{"formula": "FeO8SbSn2", "sg": "No. 65", "xc": "r2SCAN+U", "elastic shear modulus [GPa]": 101, "modulus of elasticity in tension [GPa]": 261}
{"formula": "Bi2Cd", "sg": "No. 58", "xc": "r2SCAN+rVV10", "magnetic moment per atom [μB/atom]": 0.00}